Computed values

Within r2SCAN meta-GGA, Tl2CrI6O18 [No. 148] is found to have a maximum spin magnetic moment on a single atom of 2.150 μB.